First-principles data

monoclinic Fr₂Cs₃HBr₄ (#8) | optPBE-vdW (remark: doubtful: the cell and its end members may not have kept one structure) | ΔE_mix vs. I4/m Fr₅HBr₄ and I4/m Cs₅HBr₄ 0.743 meV/atom